Within MACE-MPA-0 (machine-learned potential), Ba₂YInAg₂S₂Se₄ (C2/m) (uniaxial [100] strain of +1.5%) is found to have a strain energy per atom of 0.897 meV atom⁻¹ and a uniaxial stress σ (positive in tension) of 0.731 GPa.
Within PBEsol, MnPt₃Ni₄ (P4/mmm) (-1% (001) biaxial strain) (remark: not the ground state) is found to have a strain energy per atom of 1.866 meV atom⁻¹ and an average in-plane stress (tensile positive) of -2.446 GPa.
Ag₂CO₃ (P2₁/m) (uniaxial [100] strain of +0.75%) was studied in r²SCAN, where its strain energy per atom equals 0.010 meV atom⁻¹ and its uniaxial stress σ (positive in tension) equals 0.270 GPa.
C₄H₁₀N₂O₄ (Pccn) (+1% (010) biaxial strain) was studied in rVV10, where its strain energy per atom equals 0.145 meV atom⁻¹ and its average in-plane stress (tensile positive) equals 0.276 GPa.
A15 V3Au (Pm-3n) (+1.5% biaxial strain in the (111) plane, other dimensions held) was studied in PET-MAD-S 1.6 (machine-learned potential), where its strain energy per atom equals 7.437 meV atom⁻¹ and its average in-plane stress (tensile positive) equals 5.410 GPa.
Within CHGNet 0.3.0 (machine-learned potential), UIr₂Ge₂ (I4/mmm) ((001) in-plane biaxial strain of +3%, no out-of-plane cell relaxation) (remark: not the ground state) is found to have a strain energy per atom of 25.41 meV atom⁻¹ and an average in-plane stress (tensile positive) of 7.026 GPa.
Within HISS, ZrPd₅Ga (P4/mmm) (uniaxial [001] strain of -2%) (remark: doubtful) is found to have a strain energy per atom of 3.154 meV atom⁻¹.
Within BLYP, AuRhO2 (R-3m) (+5.4% shear strain between [1-100] and [0001]) is found to have a strain energy per atom of 3.435 meV atom⁻¹ and a shear stress of 1.489 GPa.